Calculated properties

When a Zn atom (bonded to 5 O; to 4 O without the defect; 3.36 Å from the defect) at an O vacancy (charge 0; the missing O was bonded to 1 In, 1 Ga and 1 Zn; nearest metals Ga at 1.5 Å, Zn at 1.6 Å, In at 2.2 Å, Zn at 3.3 Å and Zn at 3.4 Å) in a-InGaZnO (In:Ga:Zn = 2:1:2) is calculated with LAK on r2SCAN geometries (remark: such values missed their lab check; a learned potential made the glass), the electric quadrupole interaction constant C_Q(⁶⁷Zn) is 21.4 MHz.